Calculations on CH₃CHOH adsorbed on the Mo(110) surface with 2.3 preadsorbed EtCp ligands per nm² (surface cell area 1.75 nm²) with optB88-vdW//rev-vdW-DF2 (remark: the same calculation in rev-vdW-DF2 missed its lab check on clean surfaces; the clean surface's cell may differ in width) yield a change in E_ads with respect to the pristine surface (positive = less strongly bound) of 0.22 eV.

With rev-vdW-DF2, we obtain for CH₃CHOH* on Ru(0001) with C5H5 preadsorbed at 1.9 nm⁻² (surface cell area 1.59 nm²) (remark: this method missed its lab check on clean surfaces; the clean surface's cell may differ in width) a change in E_ads with respect to the pristine surface (positive = less strongly bound) of 0.22 eV.

With r2SCAN+rVV10//rev-vdW-DF2, we obtain for BH₂ on acac-precovered Rh(111) (1.9 acac/nm²) (1.57 nm² cell, acac: acetylacetonate) (remark: the same calculation in rev-vdW-DF2 missed its lab check on clean surfaces; the slab's lower magnetic state isn't used; the clean surface's cell may differ in width) a change in E_ads with respect to the pristine surface (positive = less strongly bound) of 0.08 eV.

With rev-vdW-DF2, we obtain for CH₃ on the methylcyclopentadienyl-modified Ir(211) slab (initial MeCp surface density 1.6 per nm²) (surface cell area 1.82 nm²) (remark: this method missed its lab check on clean surfaces; the clean surface's cell may differ in width) a change in E_ads with respect to the pristine surface (positive = less strongly bound) of 0.11 eV.